DFT results

Calculations on triclinic SnC2N2Se2 (P-1) (on the lattice of SnC2N2S2) with HISS yield a calculated band gap of 3.0 eV.
With WC, we obtain for trigonal YPd2As2 (P-3m1) a calculated band gap of 0.0 eV.
Calculations on monoclinic BiSbSeTe2 (P2/m) (-1.5% uniaxial strain along [010]) with r²SCAN+D3(BJ) yield a lowest optical phonon at the zone centre (negative if imaginary) of 40.11 cm⁻¹.
Calculations on orthorhombic Cd2SrS3 (Immm) with hybrid DFT (HSE06) yield a formation energy of -1.2 eV per atom.